Relaxed structures from a DFT study of an adlayer of cod on Al/Cu-terminated θ-CuAl2(101)

They can include metastable forms and reference structures, such as a clean host or a free molecule. Learned potentials proposed many of the starting structures, and made any amorphous part.

A slab (Al64C8Cu32H12), relaxed in rev-vdW-DF2 with the first 40 atoms held:
116
Lattice="14.366 0 0 -5.9777 13.0633 0 0 0 25" pbc="T T F"
Al 4.841 0.175 6
Al 9.481 1.808 6
Al -0.245 3.441 6
Al 4.395 5.074 6
Al 9.035 6.707 6
Al -0.691 8.339 6
Al 3.949 9.972 6
Al 8.589 11.605 6
Cu 0.677 1.055 6.348
Cu 5.317 2.688 6.348
Cu 9.958 4.321 6.348
Cu 0.232 5.954 6.348
Cu 4.872 7.587 6.348
Cu 9.512 9.22 6.348
Cu -0.214 10.852 6.348
Cu 4.426 12.485 6.348
Al 12.49 0.901 6.696
Al 2.764 2.534 6.696
Al 7.404 4.167 6.696
Al -2.322 5.8 6.696
Al 2.318 7.433 6.696
Al 6.958 9.066 6.696
Al -2.768 10.699 6.696
Al 1.872 12.332 6.696
Al 7.045 1.556 7.896
Al 11.685 3.189 7.896
Al 1.959 4.822 7.896
Al 6.599 6.455 7.896
Al -3.127 8.088 7.896
Al 1.513 9.721 7.896
Al 6.153 11.353 7.896
Al -3.573 12.986 7.896
Cu 4.492 1.402 8.244
Cu 9.132 3.035 8.244
Cu -0.594 4.668 8.244
Cu 4.046 6.301 8.244
Cu 8.686 7.934 8.244
Cu -1.04 9.567 8.244
Cu 3.6 11.2 8.244
Cu 8.24 12.833 8.244
Al 10.039 0.64 8.589
Al 0.325 2.274 8.61
Al 4.956 3.914 8.584
Al 9.58 5.548 8.586
Al -0.146 7.175 8.59
Al 4.493 8.815 8.585
Al 9.159 10.438 8.602
Al -0.604 12.084 8.603
Al 2.767 2.514 9.743
Al 1.849 12.289 9.74
Al 12.471 0.834 9.764
Al 7.38 4.121 9.753
Al -2.341 5.729 9.759
Al 2.293 7.405 9.757
Al 6.926 9.008 9.757
Al -2.773 10.636 9.799
Cu 8.264 1.729 10.14
Cu -1.449 3.346 10.142
Cu 3.187 5.024 10.127
Cu 7.813 6.622 10.149
Cu -1.907 8.247 10.147
Cu 3.622 0.103 10.2
Cu 2.713 9.912 10.152
Cu 7.402 11.519 10.16
Al 10.361 3.136 10.501
Al 0.624 4.836 10.476
Al 5.265 6.439 10.507
Al 9.904 8.005 10.469
Al 4.831 11.317 10.504
Al -4.863 12.918 10.542
Al 5.691 1.502 10.551
Al 0.113 9.771 10.574
Al 9.963 0.571 11.645
Al 0.234 2.238 11.647
Al 4.85 3.857 11.646
Al -0.219 7.142 11.65
Al 9.082 10.33 11.62
Al 9.492 5.444 11.654
Al 4.406 8.752 11.654
Al -0.694 12.081 11.836
Cu 7.452 0.364 12.028
Cu 12.072 1.958 12.029
Cu 2.304 3.696 11.984
Cu 6.961 5.25 12.034
Cu -2.749 6.793 12.022
Cu 1.872 8.538 12.028
Cu 6.531 10.135 12.03
Cu -3.079 11.631 12.109
Al 2.751 1.337 12.313
Al 7.412 2.871 12.322
Al 2.312 6.159 12.346
Al 1.86 11.045 12.335
Al 12.033 4.433 12.355
Al 6.942 7.75 12.351
Al -2.92 9.201 12.369
Al 6.494 12.634 12.352
H -0.889 12.937 13.704
C -1.849 12.355 13.765
C 3.062 0.354 14.063
H 5.032 2.327 14.264
H -3.878 12.918 14.294
H -0.827 10.577 14.459
C -1.604 11.277 14.822
H -2.519 10.675 14.964
H 2.664 2.213 15.104
C 3.352 1.355 15.216
C 4.775 1.912 15.266
C 5.919 1.032 15.694
H 6.883 1.554 15.667
H 4.78 2.802 15.923
C -0.025 12.816 16.105
H 3.096 0.906 16.189
C -1.164 11.838 16.202
H 0.964 12.415 16.351
H -2.035 12.287 16.697
H -0.86 10.987 16.832

A slab (Al64C8Cu32H12), relaxed in rev-vdW-DF2 with the first 40 atoms held:
116
Lattice="14.366 0 0 -5.9777 13.0633 0 0 0 25" pbc="T T F"
Al 4.841 0.175 6
Al 9.481 1.808 6
Al -0.245 3.441 6
Al 4.395 5.074 6
Al 9.035 6.707 6
Al -0.691 8.339 6
Al 3.949 9.972 6
Al 8.589 11.605 6
Cu 0.677 1.055 6.348
Cu 5.317 2.688 6.348
Cu 9.958 4.321 6.348
Cu 0.232 5.954 6.348
Cu 4.872 7.587 6.348
Cu 9.512 9.22 6.348
Cu -0.214 10.852 6.348
Cu 4.426 12.485 6.348
Al 12.49 0.901 6.696
Al 2.764 2.534 6.696
Al 7.404 4.167 6.696
Al -2.322 5.8 6.696
Al 2.318 7.433 6.696
Al 6.958 9.066 6.696
Al -2.768 10.699 6.696
Al 1.872 12.332 6.696
Al 7.045 1.556 7.896
Al 11.685 3.189 7.896
Al 1.959 4.822 7.896
Al 6.599 6.455 7.896
Al -3.127 8.088 7.896
Al 1.513 9.721 7.896
Al 6.153 11.353 7.896
Al -3.573 12.986 7.896
Cu 4.492 1.402 8.244
Cu 9.132 3.035 8.244
Cu -0.594 4.668 8.244
Cu 4.046 6.301 8.244
Cu 8.686 7.934 8.244
Cu -1.04 9.567 8.244
Cu 3.6 11.2 8.244
Cu 8.24 12.833 8.244
Al 10.017 0.653 8.601
Al 0.313 2.274 8.589
Al 4.965 3.907 8.611
Al 9.597 5.551 8.58
Al -0.147 7.18 8.586
Al 4.496 8.805 8.589
Al 9.132 10.447 8.586
Al -0.569 12.07 8.604
Al 12.468 0.858 9.744
Al 7.41 4.147 9.742
Al 2.746 2.467 9.767
Al -2.346 5.752 9.756
Al 2.297 7.361 9.758
Al 6.932 9.037 9.757
Al -2.8 10.642 9.759
Al 1.867 12.275 9.797
Cu -1.464 3.362 10.143
Cu 3.19 4.979 10.143
Cu 7.826 6.659 10.128
Cu -1.913 8.256 10.149
Cu 2.735 9.88 10.14
Cu 3.652 0.089 10.161
Cu 8.264 1.732 10.194
Cu 7.355 11.543 10.152
Al 0.632 4.769 10.502
Al 5.259 6.471 10.474
Al 9.907 8.078 10.504
Al 0.174 9.643 10.466
Al -4.895 12.95 10.504
Al 5.754 1.477 10.553
Al 10.329 3.129 10.556
Al 4.761 11.399 10.57
Al 0.231 2.203 11.645
Al 9.502 5.498 11.619
Al -0.646 11.967 11.634
Al 4.869 3.871 11.653
Al -0.231 7.082 11.651
Al 4.42 8.775 11.652
Al 9.048 10.387 11.655
Al 9.919 0.633 11.837
Cu 12.083 1.994 12.031
Cu 2.342 3.592 12.031
Cu 6.938 5.322 11.972
Cu -2.76 6.883 12.035
Cu 1.891 8.434 12.021
Cu 6.514 10.168 12.029
Cu -3.194 11.769 12.033
Cu 7.528 0.235 12.123
Al 7.376 2.947 12.302
Al 12.045 4.499 12.333
Al 6.947 7.786 12.346
Al 1.735 10.851 12.332
Al 6.503 12.675 12.336
Al 2.74 1.204 12.354
Al 2.307 6.071 12.353
Al -2.782 9.384 12.351
C 8.735 0.888 13.829
H 9.821 1.168 13.854
C 7.981 2.19 14.098
H 9.651 3.581 14.133
H 3.24 11.96 14.511
H 7.059 1.977 14.672
C 8.778 3.334 14.766
H 8.145 4.242 14.769
H 1.568 12.433 14.842
C 2.607 12.807 14.842
C 9.283 3.102 16.209
C 8.957 0.105 16.303
C 10.422 2.125 16.315
H 11.432 2.548 16.309
H 11.176 0.164 16.441
C 10.281 0.794 16.393
H 9.61 4.078 16.603
H 8.162 0.748 16.714
H 8.432 2.783 16.834
H 2.977 12.238 16.893

A slab (Al64C8Cu32H12), relaxed in rev-vdW-DF2 with the first 40 atoms held:
116
Lattice="14.366 0 0 -5.9777 13.0633 0 0 0 25" pbc="T T F"
Al 4.841 0.175 6
Al 9.481 1.808 6
Al -0.245 3.441 6
Al 4.395 5.074 6
Al 9.035 6.707 6
Al -0.691 8.339 6
Al 3.949 9.972 6
Al 8.589 11.605 6
Cu 0.677 1.055 6.348
Cu 5.317 2.688 6.348
Cu 9.958 4.321 6.348
Cu 0.232 5.954 6.348
Cu 4.872 7.587 6.348
Cu 9.512 9.22 6.348
Cu -0.214 10.852 6.348
Cu 4.426 12.485 6.348
Al 12.49 0.901 6.696
Al 2.764 2.534 6.696
Al 7.404 4.167 6.696
Al -2.322 5.8 6.696
Al 2.318 7.433 6.696
Al 6.958 9.066 6.696
Al -2.768 10.699 6.696
Al 1.872 12.332 6.696
Al 7.045 1.556 7.896
Al 11.685 3.189 7.896
Al 1.959 4.822 7.896
Al 6.599 6.455 7.896
Al -3.127 8.088 7.896
Al 1.513 9.721 7.896
Al 6.153 11.353 7.896
Al -3.573 12.986 7.896
Cu 4.492 1.402 8.244
Cu 9.132 3.035 8.244
Cu -0.594 4.668 8.244
Cu 4.046 6.301 8.244
Cu 8.686 7.934 8.244
Cu -1.04 9.567 8.244
Cu 3.6 11.2 8.244
Cu 8.24 12.833 8.244
Al 10.036 0.632 8.594
Al 0.299 2.284 8.578
Al 4.976 3.917 8.576
Al 9.559 5.552 8.599
Al -0.144 7.167 8.585
Al 4.511 8.812 8.611
Al 9.141 10.443 8.588
Al -0.609 12.069 8.583
Al 2.733 2.481 9.745
Al -2.349 5.758 9.723
Al 1.847 12.22 9.707
Al 12.477 0.874 9.756
Al 7.403 4.118 9.814
Al 2.291 7.367 9.756
Al 6.963 9.056 9.757
Al -2.792 10.642 9.766
Cu 3.622 0.092 10.145
Cu 8.279 1.68 10.125
Cu -1.475 3.375 10.146
Cu -1.924 8.257 10.139
Cu 2.738 9.865 10.14
Cu 7.374 11.556 10.129
Cu 3.224 5.004 10.18
Cu 7.777 6.65 10.201
Al 10.32 3.196 10.536
Al 0.633 4.78 10.486
Al 5.269 6.511 10.505
Al 9.867 8.039 10.533
Al 0.177 9.646 10.507
Al 4.804 11.366 10.482
Al -4.903 12.958 10.498
Al 5.698 1.498 10.55
Al 4.953 3.869 11.525
Al 0.214 2.212 11.644
Al -0.242 7.086 11.641
Al -0.685 11.957 11.633
Al 9.958 0.602 11.689
Al 9.444 5.486 11.69
Al 4.393 8.816 11.716
Al 9.017 10.384 11.667
Cu 7.446 0.185 11.934
Cu 12.053 2.006 12.028
Cu 2.339 3.592 12.003
Cu -2.755 6.878 12.004
Cu 1.878 8.472 12.032
Cu 6.48 10.251 12.005
Cu -3.215 11.763 12.028
Cu 7.004 5.195 12.124
Al 2.723 1.203 12.343
Al 7.584 2.656 12.298
Al 12.041 4.51 12.314
Al 2.254 6.089 12.335
Al 6.914 7.907 12.347
Al -2.825 9.371 12.345
Al 6.531 12.702 12.345
Al 1.853 10.92 12.367
H 4.876 3.746 13.481
H 9.391 6.372 13.459
C 5.838 4.316 13.629
C 8.438 5.81 13.664
H 4.561 5.985 13.973
C 6.836 3.243 14.109
C 7.475 6.94 14.062
H 9.723 4.214 14.276
H 6.294 2.37 14.519
C 5.363 5.464 14.535
H 8.05 7.741 14.576
C 8.859 4.764 14.702
C 6.365 6.519 15.029
C 7.826 3.722 15.164
H 5.789 7.413 15.323
H 4.86 5.028 15.42
H 8.375 2.851 15.557
H 9.258 5.284 15.596
H 7.253 4.119 16.021
H 6.841 6.162 15.96

A slab (Al64C8Cu32H12), relaxed in rev-vdW-DF2 with the first 40 atoms held:
116
Lattice="14.366 0 0 -5.9777 13.0633 0 0 0 25" pbc="T T F"
Al 4.841 0.175 6
Al 9.481 1.808 6
Al -0.245 3.441 6
Al 4.395 5.074 6
Al 9.035 6.707 6
Al -0.691 8.339 6
Al 3.949 9.972 6
Al 8.589 11.605 6
Cu 0.677 1.055 6.348
Cu 5.317 2.688 6.348
Cu 9.958 4.321 6.348
Cu 0.232 5.954 6.348
Cu 4.872 7.587 6.348
Cu 9.512 9.22 6.348
Cu -0.214 10.852 6.348
Cu 4.426 12.485 6.348
Al 12.49 0.901 6.696
Al 2.764 2.534 6.696
Al 7.404 4.167 6.696
Al -2.322 5.8 6.696
Al 2.318 7.433 6.696
Al 6.958 9.066 6.696
Al -2.768 10.699 6.696
Al 1.872 12.332 6.696
Al 7.045 1.556 7.896
Al 11.685 3.189 7.896
Al 1.959 4.822 7.896
Al 6.599 6.455 7.896
Al -3.127 8.088 7.896
Al 1.513 9.721 7.896
Al 6.153 11.353 7.896
Al -3.573 12.986 7.896
Cu 4.492 1.402 8.244
Cu 9.132 3.035 8.244
Cu -0.594 4.668 8.244
Cu 4.046 6.301 8.244
Cu 8.686 7.934 8.244
Cu -1.04 9.567 8.244
Cu 3.6 11.2 8.244
Cu 8.24 12.833 8.244
Al 10.049 0.652 8.583
Al 0.303 2.274 8.593
Al 4.947 3.902 8.587
Al 9.592 5.542 8.585
Al -0.132 7.173 8.586
Al 4.48 8.817 8.589
Al 9.142 10.441 8.59
Al -0.577 12.069 8.606
Al 1.869 12.318 9.721
Al 12.472 0.847 9.772
Al 2.742 2.469 9.77
Al 7.387 4.128 9.761
Al -2.341 5.744 9.767
Al 2.298 7.382 9.79
Al 6.93 9.018 9.755
Al -2.792 10.636 9.771
Cu 3.633 0.086 10.144
Cu 8.28 1.753 10.13
Cu 3.188 4.98 10.135
Cu 7.83 6.63 10.145
Cu 7.377 11.525 10.149
Cu -1.459 3.353 10.151
Cu -1.895 8.258 10.152
Cu 2.725 9.899 10.201
Al 5.71 1.562 10.484
Al 10.36 3.167 10.506
Al 0.642 4.737 10.478
Al 5.276 6.407 10.513
Al 9.916 8.055 10.511
Al 0.214 9.646 10.537
Al 4.811 11.338 10.522
Al -4.895 12.94 10.508
Al -0.203 7.068 11.59
Al 4.479 8.746 11.578
Al -0.645 12.025 11.626
Al 9.937 0.595 11.66
Al 0.229 2.192 11.653
Al 4.872 3.861 11.664
Al 9.51 5.483 11.66
Al 9.068 10.374 11.654
Cu 7.394 0.412 11.978
Cu 12.06 1.976 12.039
Cu 2.349 3.565 12.041
Cu 6.984 5.255 12.038
Cu -2.738 6.871 12.039
Cu 6.547 10.15 12.038
Cu -3.18 11.761 12.036
Cu 1.989 8.443 12.151
Al 2.261 6.013 12.324
Al 6.981 7.761 12.343
Al 1.933 11.121 12.279
Al 2.761 1.186 12.356
Al 7.408 2.873 12.351
Al 12.026 4.476 12.359
Al -2.788 9.368 12.364
Al 6.486 12.646 12.359
C 2.09 8.875 14.196
C 2.103 10.363 14.187
H 3.122 10.73 14.417
H 1.102 8.473 14.48
H 4.197 8.568 14.601
H 3.224 7.095 14.699
H 0.035 10.863 14.683
C 3.219 8.175 14.937
H 1.201 12.158 14.984
C 1.055 11.066 15.061
C 3.119 8.315 16.481
C 1.12 10.628 16.549
H 0.73 9.601 16.628
H 2.115 7.977 16.79
H 3.836 7.603 16.922
C 3.402 9.693 17.014
C 2.518 10.698 17.082
H 0.443 11.274 17.131
H 4.425 9.877 17.36
H 2.852 11.665 17.473

A slab (Al64C8Cu32H12), relaxed in rev-vdW-DF2 with the first 40 atoms held:
116
Lattice="14.366 0 0 -5.9777 13.0633 0 0 0 25" pbc="T T F"
Al 4.841 0.175 6
Al 9.481 1.808 6
Al -0.245 3.441 6
Al 4.395 5.074 6
Al 9.035 6.707 6
Al -0.691 8.339 6
Al 3.949 9.972 6
Al 8.589 11.605 6
Cu 0.677 1.055 6.348
Cu 5.317 2.688 6.348
Cu 9.958 4.321 6.348
Cu 0.232 5.954 6.348
Cu 4.872 7.587 6.348
Cu 9.512 9.22 6.348
Cu -0.214 10.852 6.348
Cu 4.426 12.485 6.348
Al 12.49 0.901 6.696
Al 2.764 2.534 6.696
Al 7.404 4.167 6.696
Al -2.322 5.8 6.696
Al 2.318 7.433 6.696
Al 6.958 9.066 6.696
Al -2.768 10.699 6.696
Al 1.872 12.332 6.696
Al 7.045 1.556 7.896
Al 11.685 3.189 7.896
Al 1.959 4.822 7.896
Al 6.599 6.455 7.896
Al -3.127 8.088 7.896
Al 1.513 9.721 7.896
Al 6.153 11.353 7.896
Al -3.573 12.986 7.896
Cu 4.492 1.402 8.244
Cu 9.132 3.035 8.244
Cu -0.594 4.668 8.244
Cu 4.046 6.301 8.244
Cu 8.686 7.934 8.244
Cu -1.04 9.567 8.244
Cu 3.6 11.2 8.244
Cu 8.24 12.833 8.244
Al 10.014 0.653 8.587
Al 0.306 2.276 8.59
Al 4.954 3.904 8.608
Al 9.603 5.551 8.582
Al -0.143 7.173 8.593
Al 4.505 8.799 8.585
Al 9.145 10.442 8.585
Al -0.58 12.072 8.586
Al 7.401 4.153 9.723
Al 12.462 0.853 9.756
Al 2.739 2.473 9.771
Al -2.34 5.747 9.77
Al 2.296 7.367 9.769
Al 6.941 9.026 9.762
Al -2.787 10.643 9.768
Al 1.854 12.281 9.781
Cu -1.459 3.36 10.149
Cu 3.186 4.986 10.143
Cu 7.834 6.651 10.13
Cu 2.744 9.875 10.129
Cu 7.383 11.529 10.147
Cu 3.633 0.094 10.151
Cu 8.255 1.734 10.203
Cu -1.904 8.252 10.151
Al 5.737 1.491 10.536
Al 10.341 3.172 10.524
Al 0.636 4.775 10.509
Al 5.265 6.46 10.483
Al 9.914 8.067 10.505
Al 0.2 9.635 10.484
Al 4.832 11.301 10.509
Al -4.898 12.954 10.512
Al 10.007 0.576 11.569
Al 4.883 3.867 11.634
Al -0.65 11.964 11.58
Al 0.232 2.21 11.655
Al 9.493 5.495 11.656
Al -0.217 7.092 11.654
Al 4.427 8.757 11.664
Al 9.064 10.381 11.661
Cu 12.075 1.984 12.039
Cu 2.349 3.598 12.037
Cu 6.95 5.308 11.979
Cu -2.752 6.876 12.039
Cu 1.905 8.467 12.04
Cu 6.539 10.152 12.038
Cu -3.185 11.77 12.039
Cu 7.486 0.278 12.135
Al 7.457 2.952 12.288
Al 1.853 10.924 12.315
Al 6.523 12.656 12.349
Al 2.743 1.205 12.364
Al 12.023 4.484 12.354
Al 2.315 6.088 12.355
Al 6.965 7.769 12.353
Al -2.785 9.376 12.361
C 7.644 0.706 14.176
C 7.528 2.187 14.208
H 8.67 0.382 14.398
H 6.518 2.498 14.541
H 5.601 0.068 14.593
H 9.617 2.611 14.633
H 8.555 4.022 14.762
H 0.856 11.898 14.892
C 8.62 2.941 14.98
C 0.646 12.98 14.983
C 6.642 0.321 16.485
C 8.519 2.754 16.517
H 6.191 1.322 16.582
H 7.496 3.032 16.825
C 8.036 0.322 17.039
C 8.864 1.376 17.014
H 9.195 3.487 16.986
H 0.019 12.686 17.042
H 9.889 1.236 17.371
H 2.444 12.429 17.409

A slab (Al64C16Cu32H24), relaxed in rev-vdW-DF2 with the first 40 atoms held:
136
Lattice="14.366 0 0 -5.9777 13.0633 0 0 0 25" pbc="T T F"
Al 4.841 0.175 6
Al 9.481 1.808 6
Al -0.245 3.441 6
Al 4.395 5.074 6
Al 9.035 6.707 6
Al -0.691 8.339 6
Al 3.949 9.972 6
Al 8.589 11.605 6
Cu 0.677 1.055 6.348
Cu 5.317 2.688 6.348
Cu 9.958 4.321 6.348
Cu 0.232 5.954 6.348
Cu 4.872 7.587 6.348
Cu 9.512 9.22 6.348
Cu -0.214 10.852 6.348
Cu 4.426 12.485 6.348
Al 12.49 0.901 6.696
Al 2.764 2.534 6.696
Al 7.404 4.167 6.696
Al -2.322 5.8 6.696
Al 2.318 7.433 6.696
Al 6.958 9.066 6.696
Al -2.768 10.699 6.696
Al 1.872 12.332 6.696
Al 7.045 1.556 7.896
Al 11.685 3.189 7.896
Al 1.959 4.822 7.896
Al 6.599 6.455 7.896
Al -3.127 8.088 7.896
Al 1.513 9.721 7.896
Al 6.153 11.353 7.896
Al -3.573 12.986 7.896
Cu 4.492 1.402 8.244
Cu 9.132 3.035 8.244
Cu -0.594 4.668 8.244
Cu 4.046 6.301 8.244
Cu 8.686 7.934 8.244
Cu -1.04 9.567 8.244
Cu 3.6 11.2 8.244
Cu 8.24 12.833 8.244
Al 10.039 0.642 8.584
Al 0.296 2.268 8.588
Al 4.923 3.918 8.584
Al 9.578 5.546 8.586
Al -0.135 7.17 8.598
Al 4.52 8.82 8.582
Al 9.158 10.438 8.598
Al -0.592 12.076 8.582
Al 2.719 2.496 9.745
Al 2.316 7.427 9.713
Al 1.858 12.289 9.749
Al 12.464 0.835 9.762
Al 7.373 4.114 9.757
Al -2.35 5.729 9.771
Al 6.951 9.01 9.779
Al -2.78 10.649 9.8
Cu 8.281 1.725 10.145
Cu -1.459 3.355 10.15
Cu -1.906 8.239 10.13
Cu 2.751 9.914 10.13
Cu 3.639 0.099 10.169
Cu 3.168 5.001 10.192
Cu 7.807 6.614 10.154
Cu 7.398 11.522 10.15
Al 5.756 1.514 10.487
Al 10.358 3.141 10.505
Al 0.623 4.8 10.505
Al 5.243 6.455 10.525
Al 9.909 8.007 10.49
Al 0.187 9.688 10.484
Al 4.841 11.319 10.509
Al -4.817 12.904 10.574
Al 0.27 2.159 11.549
Al 4.921 3.856 11.577
Al -0.212 7.15 11.65
Al 9.098 10.349 11.602
Al -0.592 12.006 11.57
Al 9.971 0.567 11.664
Al 9.495 5.46 11.663
Al 4.392 8.765 11.694
Cu 7.456 0.355 12.04
Cu 12.083 1.959 12.031
Cu 6.973 5.244 12.046
Cu -2.743 6.829 12.039
Cu 1.867 8.577 11.998
Cu 6.544 10.137 12.04
Cu 2.31 3.596 12.082
Cu -3.058 11.723 12.138
Al 3.483 1.412 12.294
Al 7.5 2.874 12.348
Al 2.391 6.24 12.261
Al -2.818 9.277 12.334
Al 1.917 11.037 12.349
Al 12.003 4.447 12.355
Al 6.912 7.738 12.367
Al 6.516 12.635 12.364
C 2.085 3.826 14.11
C 2.24 5.303 14.12
C -2.56 12.249 14.091
C 3.606 0.683 14.182
H -0.082 3.625 14.179
H -1.606 11.739 14.296
H 1.273 5.79 14.36
H 5.754 0.662 14.483
H 2.976 3.33 14.518
H 2.708 1.139 14.643
H 0.8 2.176 14.68
H 5.022 2.244 14.739
C 0.812 3.279 14.732
H -4.657 12.026 14.663
H 4.297 5.298 14.818
H 3.56 6.908 14.795
C 4.869 1.162 14.918
H -3.679 10.569 14.88
C 3.358 5.845 15.021
C -3.659 11.669 14.982
C 0.656 3.735 16.214
H 0.402 4.808 16.219
C 4.855 0.937 16.45
C 2.995 5.742 16.527
C -3.465 12.035 16.482
H 2.305 0.047 16.609
H -0.199 3.2 16.657
H 2.027 6.253 16.671
H 3.946 1.414 16.852
H 5.709 1.49 16.876
C -1.045 12.563 16.892
C 1.908 3.494 17.003
C -2.08 11.713 16.953
C 2.94 4.348 17.093
H 3.74 6.327 17.09
H -4.22 11.489 17.071
H -0.055 12.197 17.181
H -1.897 10.684 17.28
H 2.008 2.509 17.471
H 3.834 4.014 17.631

A slab (Al64C16Cu32H24), relaxed in rev-vdW-DF2 with the first 40 atoms held:
136
Lattice="14.366 0 0 -5.9777 13.0633 0 0 0 25" pbc="T T F"
Al 4.841 0.175 6
Al 9.481 1.808 6
Al -0.245 3.441 6
Al 4.395 5.074 6
Al 9.035 6.707 6
Al -0.691 8.339 6
Al 3.949 9.972 6
Al 8.589 11.605 6
Cu 0.677 1.055 6.348
Cu 5.317 2.688 6.348
Cu 9.958 4.321 6.348
Cu 0.232 5.954 6.348
Cu 4.872 7.587 6.348
Cu 9.512 9.22 6.348
Cu -0.214 10.852 6.348
Cu 4.426 12.485 6.348
Al 12.49 0.901 6.696
Al 2.764 2.534 6.696
Al 7.404 4.167 6.696
Al -2.322 5.8 6.696
Al 2.318 7.433 6.696
Al 6.958 9.066 6.696
Al -2.768 10.699 6.696
Al 1.872 12.332 6.696
Al 7.045 1.556 7.896
Al 11.685 3.189 7.896
Al 1.959 4.822 7.896
Al 6.599 6.455 7.896
Al -3.127 8.088 7.896
Al 1.513 9.721 7.896
Al 6.153 11.353 7.896
Al -3.573 12.986 7.896
Cu 4.492 1.402 8.244
Cu 9.132 3.035 8.244
Cu -0.594 4.668 8.244
Cu 4.046 6.301 8.244
Cu 8.686 7.934 8.244
Cu -1.04 9.567 8.244
Cu 3.6 11.2 8.244
Cu 8.24 12.833 8.244
Al 10.037 0.638 8.599
Al 0.327 2.289 8.582
Al 4.963 3.907 8.596
Al 9.58 5.544 8.583
Al -0.133 7.175 8.585
Al 4.49 8.8 8.589
Al 9.119 10.45 8.582
Al -0.593 12.077 8.588
Al 12.488 0.896 9.712
Al 6.913 9.03 9.744
Al 2.758 2.478 9.779
Al 7.391 4.115 9.797
Al -2.337 5.757 9.753
Al 2.293 7.366 9.764
Al -2.798 10.643 9.761
Al 1.844 12.26 9.773
Cu 8.268 1.707 10.13
Cu -1.442 3.382 10.13
Cu -1.89 8.257 10.147
Cu 2.734 9.887 10.148
Cu 3.613 0.081 10.154
Cu 3.203 4.991 10.151
Cu 7.832 6.629 10.169
Cu 7.363 11.534 10.189
Al 5.719 1.47 10.49
Al 10.361 3.156 10.482
Al 0.646 4.788 10.51
Al 9.951 8.043 10.485
Al 0.187 9.672 10.508
Al 4.818 11.333 10.506
Al -4.927 12.987 10.523
Al 5.351 6.376 10.571
Al 4.466 8.697 11.546
Al 4.903 3.812 11.594
Al 9.581 5.474 11.573
Al 9.116 10.386 11.573
Al 9.961 0.619 11.654
Al 0.199 2.233 11.695
Al -0.201 7.099 11.665
Al -0.675 11.99 11.664
Cu 7.431 0.296 12.04
Cu 12.039 2.049 11.998
Cu 2.35 3.604 12.04
Cu -2.717 6.887 12.045
Cu 1.913 8.49 12.034
Cu -3.197 11.773 12.046
Cu 7.104 5.189 12.132
Cu 6.512 10.135 12.082
Al 7.361 2.747 12.334
Al 7.681 7.944 12.287
Al 6.59 12.779 12.259
Al 2.719 1.205 12.367
Al 12.094 4.507 12.35
Al 2.318 6.101 12.366
Al -2.689 9.399 12.357
Al 1.836 10.977 12.359
C 7.472 5.724 14.103
C 6.323 10.347 14.114
C 6.465 11.826 14.106
C 7.707 7.213 14.178
H 8.389 5.181 14.373
H 4.173 10.331 14.365
H 5.493 12.29 14.361
H 5.332 5.589 14.523
H 4.912 8.729 14.483
H 7.22 9.852 14.512
H 9.826 7.104 14.629
H 6.8 7.702 14.581
H 8.575 12.06 14.626
C 5.06 9.792 14.748
H 6.238 4.106 14.849
H 9.164 8.728 14.771
C 6.29 5.207 14.924
H 13.553 0.423 14.953
C 8.94 7.664 14.979
C 7.584 12.382 14.995
C 5.091 9.891 16.3
C 6.382 5.612 16.424
H 6.198 6.696 16.507
C 8.798 7.501 16.513
H 7.668 10.84 16.524
C 7.421 11.913 16.469
H 4.248 9.297 16.69
H 6.013 9.394 16.651
H 7.878 8.025 16.829
C 5.008 11.289 16.855
H 5.568 5.105 16.969
C 7.715 5.265 17.01
C 8.781 6.078 17.008
H 9.637 8.036 16.989
C 6.027 12.154 16.969
H 8.159 12.445 17.091
H 4.017 11.616 17.183
H 11.796 0.086 17.376
H 7.839 4.243 17.384
H 9.731 5.688 17.388
